wurtzite GaN [P63mc], Li on Ga's site next to a vacancy of N, charge 0, spin 1/2, about Cs symmetry, nucleus: Ga with 3 N at 1.89 to 1.90 Å, 3.47 Å from the atom with the most spin; HSE06 (remark: this charge is never the stable one; the isotropic part lacks core polarization); principal value of A(⁶⁹Ga) closest to zero: 26.5 MHz; ⁶⁹Ga principal hyperfine coupling constant (second largest in magnitude): 26.8 MHz; largest-magnitude principal value of the ⁶⁹Ga hyperfine tensor: 110 MHz